Calculated properties

formula; space group; theory; cohesive energy E_coh from diffusion quantum Monte Carlo [eV per atom]
NaScS₂; #166; diffusion Monte Carlo on cohesion (with LDA's fixed nodes); 4.76
γ-lithium metaborate; -; diffusion Monte Carlo on cohesion (with LDA's fixed nodes); 5.95
chalcopyrite magnesium silicon arsenide; #122; diffusion Monte Carlo on cohesion (with LDA's fixed nodes); 3.41
IOF₃ (iodosyl trifluoride); #8; diffusion Monte Carlo on cohesion (with LDA's fixed nodes); 2.46
ClO2F; P-1; diffusion Monte Carlo on cohesion (with LDA's fixed nodes); 1.93
Cs₂LiScBr₆; #164; diffusion Monte Carlo on cohesion (with LDA's fixed nodes); 3.59
Ca₄SbPO; #107; diffusion Monte Carlo on cohesion (with LDA's fixed nodes); 4.01
antiperovskite Mg₃AsN; #221; diffusion Monte Carlo on cohesion (with LDA's fixed nodes); 3.30